According to harmonic transition-state theory on optB88-vdW//rev-vdW-DF2, CHCHCHCC* → CHCHCH* + C2* on Si-terminated PtSi(011) (b < a < c) (remark: the same calculation in rev-vdW-DF2 missed its lab check on barriers) has a common logarithm of the rate constant of the back reaction in s⁻¹ per site, at 300 °C and unit coverages of 4.6.